{"compound": "Ag substituting for Ru at the Σ5 (310)[001] symmetric tilt grain boundary in CsCl-type RuAl", "system": "substituting for Ru 1.2 Å from the boundary plane, one solute atom per 0.84 nm²", "method": "r²SCAN", "remark": "not checked against measurements", "impurity segregation energy with respect to a substitutional lattice site in bulk RuAl (negative if bound) [eV]": 0.40}